{"compound": "cyclo[CCHCHCHCH]* → CHCHCHCCH* on the Al-terminated (100) slab of NiAl", "method": "rev-vdW-DF2", "remark": "not checked against measurements", "surface reaction energy ΔE, each adsorbate in its own cell [eV]": -0.19}
{"compound": "GaF₃(011̄2) at its fivefold site", "system": "ligand transfer F* + SiCl(CH3)3 → Cl* + SiF(CH3)3, which hands Cl to a top Ga atom (originally bonded to 5 F), 2.01 nm² cell", "method": "r2SCAN+rVV10", "remark": "not checked against measurements; the ligand ends on another atom", "reaction energy at infinite separation of both reactants and products [eV]": -0.61, "energy to desorb the gaseous product [eV]": 0.95}
{"compound": "elementary step Al(C₂H₅)₃* + RuCl₄* → Al(C₂H₅)₃Cl* + RuCl₃* on Al/Ru-terminated RuAl(110)", "method": "optB88-vdW//rev-vdW-DF2", "remark": "this method puts whole depositions too far uphill; a bond is so stretched that an adsorbate may be little more than its pieces", "surface reaction energy ΔE, each adsorbate in its own cell [eV]": 1.22}
{"compound": "SiCO glass without hydrogen (carbon content 9 at.%, represented by Si₄₂C₁₀O₆₄)", "system": "reaction Si-O + CH3OH → Si-OCH3 + H-O of one molecule with one Si-O bond, mean over 3 typical bonds", "method": "r2SCAN on r2SCAN+rVV10 geometries", "remark": "the same calculation in r2SCAN+rVV10 missed its lab check on reaction energies; the glass is a bond-switching model", "reaction energy ΔE referenced to the isolated molecule and the bare glass, negative if favorable [eV]": 1.00}